Simulation summary

Ca6Ga2O [Fm-3m]; HISS; N(E) within ~0.2 eV of EF 0.859 states/eV per atom; elastic constant C11 10.38 GPa; elastic constant C12 50.17 GPa; elastic constant C44 38.64 GPa
InTlH6 [Fm-3m]; r2SCAN+rVV10; N(E) within ~0.2 eV of EF 0.143 states/eV per atom
Cu3Au-type Ni3In, applied [001]–[110] shear of +3%; DFT (LDA); N(E) within ~0.2 eV of EF 1.396 states/eV per atom; average electron speed at the Fermi level 1.971 10⁵ m/s; largest atomic spin magnetic moment 0.000 μB; near-EF spin polarization -29.08 %; strain energy 3.818 meV atom⁻¹; tangential stress 3.319 GPa
Pd2CuSn [Fm-3m]; DFT-PBEsol; N(E) within ~0.2 eV of EF 0.384 states/eV per atom; average electron speed at the Fermi level 9.130 10⁵ m/s
Mn3AlTe6 [Pm], at a pressure of 4.5 GPa; v2-sregTM; N(E) within ~0.2 eV of EF 0.452 states/eV per atom; near-EF spin polarization -3.05 %; largest atomic spin magnetic moment 3.480 μB
TiAuIn2 [P4/mmm]; DFT-HSE06; N(E) within ~0.2 eV of EF 0.407 states/eV per atom; average electron speed at the Fermi level 6.140 10⁵ m/s
Ti2Co3Al [P4/mmm], (001) in-plane biaxial strain of -1.5%; TM; N(E) within ~0.2 eV of EF 0.482 states/eV per atom; near-EF spin polarization 68.74 %; largest atomic spin magnetic moment 1.031 μB
InGa2AlP2N2 [P2], +1% uniaxial strain along [010]; DFT-PBEsol; N(E) within ~0.2 eV of EF 0.094 states/eV per atom; strain energy 0.444 meV atom⁻¹; uniaxial stress σ (positive in tension) 0.864 GPa
WCo3Ni4 [I4/mmm]; DFT-PBEsol; N(E) within ~0.2 eV of EF 1.099 states/eV per atom; near-EF spin polarization -38.89 %; largest atomic spin magnetic moment 1.674 μB
Ru2CoAl4 [P4/mmm]; DFT-r2SCAN; N(E) within ~0.2 eV of EF 0.258 states/eV per atom; Voigt–Reuss–Hill shear modulus 90.35 GPa; VRH-averaged elastic modulus E 230.6 GPa; elastic constant C11 307.6 GPa; elastic constant C12 98.40 GPa; elastic constant C13 108.2 GPa
Co5Fe [Cmmm], on the lattice of Cu5Fe; DFT-r2SCAN; N(E) within ~0.2 eV of EF 0.613 states/eV per atom; near-EF spin polarization -56.51 %; largest atomic spin magnetic moment 3.041 μB
Ca2LaInSi [I4mm]; DFT (LDA); N(E) within ~0.2 eV of EF 1.070 states/eV per atom
TiRhAgAl [I-4m2]; r2SCAN+rVV10; N(E) within ~0.2 eV of EF 0.794 states/eV per atom; average electron speed at the Fermi level 2.705 10⁵ m/s
TiMoRuIr5 [Pmm2]; DFT-HSE06; N(E) within ~0.2 eV of EF 0.308 states/eV per atom
RuFeCoGa [F-43m]; DFT (LDA); N(E) within ~0.2 eV of EF 0.747 states/eV per atom; average electron speed at the Fermi level 2.044 10⁵ m/s; near-EF spin polarization 47.59 %; largest atomic spin magnetic moment 2.686 μB
RbIn2TiCl6 [R3], (0001) in-plane biaxial strain of +1.5%; DFT-r2SCAN; N(E) within ~0.2 eV of EF 0.499 states/eV per atom; near-EF spin polarization 100 %; largest atomic spin magnetic moment 0.815 μB